Simulation summary

- NiVSbO6 [P-31c]: r2SCAN+U electron effective mass 2.00 m0
- Ag$_2$BiAsS$_4$ [Imma]: r2SCAN meta-GGA electron effective mass 0.29 m0